Computed values

At the PBEsol level, trigonal Al$_6$NP$_5$ (P3m1) shows a formation energy of -0.55 eV/atom. At the WC level, hexagonal ordered K$_2$NaP$_{0.5}$Sb$_{0.5}$ (P$\bar{6}$m2) shows a formation energy of -0.36 eV/atom. According to r2SCAN, LaPdBi2 (P4/nmm) (remark: without LO-TO splitting) has a highest Γ-point phonon frequency of 135 cm⁻¹. According to HSE12+SOC, trigonal NiCuAl$_2$ (P3m1) has a near-Fermi-level density of states (DOS, window half-width ≈ 0.2 eV) of 0.268 states/eV per atom and a Fermi velocity averaged over the Fermi surface of 8.869 10⁵ m/s. At the HSE06 level, Be2SnGeAs4 (I-4) (+2% biaxial strain in the (001) plane, other dimensions held) shows a calculated bandgap of 1.31 eV. At the PBEsol level, cubic IrCoAl$_2$ (Fm$\bar{3}$m) shows a near-Fermi-level density of states (DOS, window half-width ≈ 0.2 eV) of 0.436 states/eV per atom, a Fermi velocity averaged over the Fermi surface of 3.412 10⁵ m/s, a polarization-averaged intraband plasma energy of 4.303 eV and a ⟨ρλ⟩ (orientational average) of 16.28 10⁻¹⁶ Ω m². According to PBEsol, PbCaS2 (R-3m) has an electron band mass of 0.26 mₑ. At the LDA level, trigonal CoP$_2$O$_6$ (P$\bar{3}$1m) (remark: not the ground state) shows a maximum local spin moment of 2.555 Bohr magnetons. According to LAK, tetragonal La$_2$Cr$_2$O$_3$S$_2$ (I4/mmm) (remark: not the ground state) has a near-Fermi-level density of states (DOS, window half-width ≈ 0.2 eV) of 0.204 states/eV per atom, a spin polarisation near the Fermi level of 99.71 % and a maximum local spin moment of 3.672 Bohr magnetons. At the PBEsol level, hexagonal LaPdSn (P$\bar{6}$2m) (uniaxially strained by +4.5% along [11$\bar{2}$0]) shows a near-Fermi-level density of states (DOS, window half-width ≈ 0.2 eV) of 0.286 states/eV per atom, an E$_{strain}$ of 13.21 meV atom⁻¹ and a stress along the uniaxial loading direction (positive for tension) of 4.006 GPa. According to HSEsol+SOC, Ga3AlPBiAs2 (Pm) has a calculated bandgap of 0.20 eV. At the PBEsol level, orthorhombic ordered Mg$_{0.25}$Cd$_{0.5}$Hg$_{0.25}$Te (Amm2) shows an average volume per atom of 34.0 Å³ per atom. At the EAM (force field) level, tetragonal Ta$_3$ZrW$_2$ (P4/mmm) (uniaxially strained by +1% along [001]) shows an average volume per atom of 17.7 Å³ per atom. At the MACE-MPA-0 (machine-learned potential) level, tetragonal Ni$_4$PtAl$_5$ (P4/mmm) shows a bulk elastic modulus of 178 GPa. According to MACE-MPA-0 (machine-learned potential), rhombohedral ordered Cd$_{0.6}$Zn$_{0.4}$S$_{0.8}$Se$_{0.2}$ (R3m) has an average volume per atom of 24.5 Å³ per atom. According to rVV10, BiIn2ScTe6 (Cm) has an average volume per atom of 33.4 Å³ per atom.